We ran PBE on the (001) surface of bcc Fe (space group Im-3m) (7.0 Å film) (remark: doubtful: it includes the strain energy of another functional's geometry) and found that its surface energy is 2.74 J/m². Experiment gives Fe (bcc, Im-3m) a mean surface energy of 2.1 J/m².
When the (001) surface plane of rutile IrO2 (4.8 Å film) is calculated with MACE-MPA-0 (machine-learned potential), the surface energy is 2.08 J/m².
We ran PET-MAD-S 1.6 (machine-learned potential) on the (10-10) surface of MgAg (space group R-3m) (6.0 Å film) and found that its surface energy is 0.91 J/m².
When the (11-20) surface plane of Al2CS (space group R3m) (3.5 Å film) is calculated with PBE, the surface energy is 0.67 J/m².
We ran PBE+D3 on the (10-10) surface of wurtzite MgTe (space group P63mc) (11.9 Å film) (remark: doubtful: it includes the strain energy of another functional's geometry) and found that its surface energy is 0.42 J/m².
When the (11-20) surface plane of NiCuIn (space group P3m1) (6.3 Å film) is calculated with MACE-MPA-0 (machine-learned potential), the surface energy is 1.03 J/m².
When the (110) surface of TiTaRu2 (space group P4/mmm) (4.3 Å film) is calculated with r²SCAN (remark: doubtful: it includes the strain energy of another functional's geometry), the surface energy is 2.33 J/m².
When the (11-20) surface of Ni2Ge (space group P63/mmc) (7.9 Å film) is calculated with PW91 (remark: doubtful: it includes the strain energy of another functional's geometry), the surface energy is 1.23 J/m².
We ran PBEsol on the (110) surface plane of Cu (space group Fm-3m) (7.5 Å film) and found that its surface energy is 1.94 J/m². Experiment gives Cu (Fm-3m) a mean surface energy of 1.78 J/m².
When the (100) surface plane of LaRhGe3 (space group I4mm) (6.6 Å film) is calculated with WC, the surface energy is 1.14 J/m².
We ran r²SCAN on the (110) surface plane of B2 W0.5Mo0.5 (17.8 Å film) and found that its surface energy is 3.27 J/m².
When the (0001) surface plane of LuF3 (space group P-3c1) (3.4 Å film) is calculated with optB88-vdW (remark: doubtful: it includes the strain energy of another functional's geometry), the surface energy is 0.68 J/m².